PBEsol gives the (100) facet of NbO4Y (P21) (15.3-Å-thick slab) an electron affinity of 4.24 eV.
rSCAN predicts that SrCu2O3 (Cmmm) has a density of states within about 0.4 eV of the Fermi level of 0.291 states/eV per atom.